| formula | symmetry | method | density [g/cm³] | energy above competing phases [meV/atom] | cohesive energy [eV/atom] |
|---|---|---|---|---|---|
| Sb2B4O12C2 | No. 15 | r2SCAN+rVV10 | 3.27 | 97 | 5.91 |
| SnZnRbCs | No. 40 | r2SCAN | 3.98 | 5 | 1.77 |